{"compound": "PdPtIn2", "space_group": "P4/mmm, No. 123", "method": "RPA@r²SCAN", "formation energy referenced to the Pm-3m phases of PdIn and PtIn [meV per atom]": -0.437}